DFT results

Task: estimate the vdW-DF3-opt2 result for Ca4S3 (Pm-3m).
Answer: E$_{f}$ -1.9 eV/atom

Task: estimate the r²SCAN result for V3GaC (Cmcm).
Answer: E$_{f}$ -0.5 eV/atom